DFT results

formula  space group  system  method  net spin magnetic moment per cell [Bohr magnetons]  maximum local spin moment [Bohr magnetons]
Ba2UCoO6  Fm-3m  silver incorporated on the cobalt sublattice, 1/4 substitution  DFT (r2SCAN)  9.974  2.704